DFT results

We ran optB88-vdW//r2SCAN+rVV10 on tetrakis(dimethylamido)hafnium adsorbed on a full inhibitor layer of 1-hexene (bound by BuCHCH2 → C6H11* + ½ H2; 3.4 per nm²), less one molecule per cell, on clean (110) facet of W (supercell area of 1.48 nm²) (remark: not checked against measurements) and found that its energy of molecular adsorption, with negative values meaning bound is -1.16 eV. When bis(ethylcyclopentadienyl)ruthenium adsorbed on a full inhibitor layer of aniline (bound by aniline + OH* → C6H6N* + H2O; 4.6 per nm²), less one molecule per cell, on OH-terminated monoclinic HfO₂(1̄11) (2.3 terminal and 2.3 bridging OH nm⁻²) (supercell area of 1.31 nm²) is calculated with transition-state theory on ωB97M-V//r2SCAN+rVV10 (remark: not checked against measurements; with estimated vibrations), the Arrhenius activation energy of molecular desorption at 250 °C is 0.84 eV, the decadic logarithm of the molecular desorption rate constant in s⁻¹ at 150 °C is 8.3, the decadic logarithm of the molecular desorption rate constant in s⁻¹ at 250 °C is 10.2 and the decadic logarithm of the molecular desorption rate constant in s⁻¹ at 350 °C is 11.5. We ran transition-state theory on r2SCAN+rVV10 on the reaction C5H7N2* + H2O → IMe + OH* at a full inhibitor layer of 1,3-dimethylimidazol-2-ylidene (bound by IMe → C5H7N2* + ½ H2; 3.4 per nm²) on clean (111) facet of Cu (10 Pa gas pressure, 1.48 nm² cell) (remark: this method missed its lab check on layers' densities and losses) and found that its log10 of the first-order rate constant for desorption of the gaseous product in s⁻¹ at 250 °C is 8.4 and its log10 of the reactive sticking probability at 250 °C is -6.9. When the reaction [C6H6N]* + TiI4 → I* + [C6H6N]TiI3* at a full inhibitor layer of aniline (bound by aniline → C6H6N* + ½ H2; 4.5 per nm²) on bare TiN(100) slab (10 Pa gas pressure, 1.78 nm² cell) is calculated with transition-state theory on r2SCAN+rVV10 (remark: not checked against measurements; a higher saddle may lie on the way; a product has no bond to the surface, and might desorb; from a constrained structure, not a true saddle; other bonds change too; the product can fall back, so it assumes a further step that takes 1 s; with estimated vibrations), the lg(r_net / s⁻¹) per site, competing pathways excluded, T = 250 °C is -17.9, the lg(r_net / s⁻¹) per site, competing pathways excluded, T = 400 °C is -15.3 and the lg(r_net / s⁻¹) per site, competing pathways excluded, T = 550 °C is -14.9. When the reaction [C6H5N]H* + NiCp2 → [C6H5N]Ni(C5H5)* + CpH (NiCp2 = bis(cyclopentadienyl)nickel) at a full inhibitor layer of aniline (bound by aniline → C6H6N* + ½ H2; 1.9 per nm²), less one molecule per cell, on clean (0001) facet of Ru (10 Pa gas pressure, 1.57 nm² cell) is calculated with transition-state theory on rev-vdW-DF2//r2SCAN+rVV10 (remark: not checked against measurements; a higher saddle may lie on the way; a spectator ligand has slipped on or left its metal; its electronic state is in doubt; with estimated vibrations), the lg(r_net / s⁻¹) per site, competing pathways excluded, T = 150 °C is -14.8, the lg(r_net / s⁻¹) per site, competing pathways excluded, T = 250 °C is -9.5 and the lg(r_net / s⁻¹) per site, competing pathways excluded, T = 350 °C is -5.9. We ran r2SCAN+rVV10 on the reaction [C6H5N]H* + Ru(EtCp)2 → [C6H5N]Ru(EtCp)* + EtCpH (Ru(EtCp)2 = bis(ethylcyclopentadienyl)ruthenium) at a full inhibitor layer of aniline (bound by aniline → C6H6N* + H*; 1.4 per nm²), less one molecule per cell, on dehydrated surface of amorphous SiO₂ bearing strained, exposed Si centers and 1.4 free OH groups per square nanometer (supercell area of 1.45 nm²) (remark: one patch of a glass that a learned potential made; the slab has a lower form) and found that its reacting H···C separation at the transition state is 1.40 Å, its reacting Ru···N separation at the transition state is 2.28 Å, its reacting N···H separation at the transition state is 1.30 Å, its shortest reacting Ru–C bond distance in the transition-state structure, of 5 is 2.16 Å and its reacting Ru-C distance at the transition state, longest of 5 is 3.01 Å.